Formula	System	Theory	Remark	Result
reaction HF* → F* + H* on Al/Cu-terminated θ-CuAl2(101)	-	harmonic transition-state theory on rev-vdW-DF2	this method missed its lab check on barriers	log10 of the forward rate constant in s⁻¹ (200 °C) 12.7; log10 of the forward rate constant in s⁻¹ (300 °C) 12.5; log10 of the forward rate constant in s⁻¹ (400 °C) 12.4; log10 of the backward rate constant in s⁻¹ (300 °C, per site at unit coverages) -0.6; log10 of the reaction probability per collision from the gas (300 °C) -0.1
SiHCl3 on the Co-precovered (20.5 atoms nm⁻²), Co/Si-terminated CoSi(100) surface	1.17 nm² cell	optB88-vdW//rev-vdW-DF2	the same calculation in rev-vdW-DF2 missed its lab check on clean surfaces; it may split as it lands; a pose with a barely broken bond is lower; an adsorbed state may be short-lived; it binds differently on the clean surface	change in adsorption energy from the clean surface (positive if weaker) 0.46 eV
Si–Cl bond scission by HF2⁻(aq) in the Si(SiH3)3–Cl cluster representing a halogen-etched Si surface	4 further explicit waters, etchant at 1 mol/L, associative path	ωB97M-V/C-PCM//B3LYP-D4	this method missed its lab check; no saddle was found, so a constrained structure stands in for it	Gibbs energy of the first transition state relative to the separated reactants (Si-F forms, 25 °C) 20.0 kJ/mol; Gibbs energy of the second transition state relative to the separated reactants (Si-Cl breaks, 25 °C) -20.3 kJ/mol
aqueous-phase oxidation of Si(GeH3)(OH)2-GeH3 (a model cluster for SiGe) with H2O2 at the Si-Ge bond	1 further explicit water, etchant at 1 mol/L, multistep oxidation	ωB97M-V/C-PCM//B3LYP-D4	this method missed its lab check	Gibbs energy of the reactant complex relative to the separated reactants (25 °C) 24.4 kJ/mol; Gibbs energy of the first transition state relative to the separated reactants (Si-O forms and 2 H transfers, 25 °C) 106.5 kJ/mol; Gibbs energy of the intermediate relative to the separated reactants (adduct, 25 °C) 67.3 kJ/mol; Gibbs energy of the second transition state relative to the separated reactants (Ge-O forms, Si-Ge breaks, O-O breaks and H transfer, 25 °C) 83.1 kJ/mol; Gibbs energy of the product complex relative to the separated reactants (25 °C) -456.6 kJ/mol
(-111) surface of monoclinic HfO2, hydroxylated with 2.3 terminal and 2.3 bridging OH per nm²	reaction O-TiCl3* + H2O → O-TiCl2(OH)* + HCl (co-reactant's ligand exchange; following O-H* + TiCl4 → O-TiCl3* + HCl; the grafted Ti is bonded to two O of the surface), 1.31 nm² cell	r2SCAN+rVV10	-	highest occupied level of the slab (before the step, relative to vacuum) -7.77 eV; lowest unoccupied level of the slab (before the step, relative to vacuum) -4.37 eV; highest occupied level of the slab (after the step, with any gaseous product gone, relative to vacuum) -7.09 eV; lowest unoccupied level of the slab (after the step, with any gaseous product gone, relative to vacuum) -3.14 eV
three-step thermal ALD process for Mo2N with a MoBr4 dose, a H2 dose and a NH3 dose, in that order, on Mo/N-terminated β-Mo2N(001)	doses: 10 Pa for 2 s then 100 Pa for 10 s then 100 Pa for 10 s, with 5 s purges	a mean-field microkinetic model on optB88-vdW//rev-vdW-DF2 (worse than guessing on published processes)	this model missed its lab check; the model lacks some of a nitride's states, so a lack of growth may be false; growth from the precursor alone may be false; saturation is unsure, as dense layers rebuild the surface; no growth of Mo2N, with solid MoBr2 favoured; that may be false, as this functional puts deposition too far uphill	net Mo growth per cycle (100 °C) 0.00 atoms/nm²; net N growth per cycle (100 °C) 0.00 atoms/nm²
the reaction Ni(CH2CHCH2)2* → Ni(CH2CHCH2)(CH2CHCH)* + H* on Ni-terminated δ-Ni2Si(100) (axes b < a < c) precovered with 5.7 Cl per nm²	1.05 nm² cell	harmonic transition-state theory on r2SCAN+rVV10//rev-vdW-DF2	the same calculation in rev-vdW-DF2 missed its lab check on clean surfaces' barriers; may be too fast, as any rise to the separated fragments isn't counted	log10 of the forward rate constant in s⁻¹ (200 °C) 3.1; log10 of the forward rate constant in s⁻¹ (300 °C) 4.9; log10 of the forward rate constant in s⁻¹ (400 °C) 6.1; log10 of the reaction probability per collision from the gas (300 °C, if the layer doesn't block it) 0.0
monoclinic P21/c Hf0.5Zr0.5O2 co-doped with Mg (6.25%) and Nb (12.5%) on the cation sublattice	stress-free, one quasi-random Hf13Zr13Nb4Mg2O64 cell	r2SCAN+rVV10	not checked against measurements	shortest edge of the pseudocubic cell 5.078 Å; middle edge of the pseudocubic cell 5.181 Å; longest edge of the pseudocubic cell 5.255 Å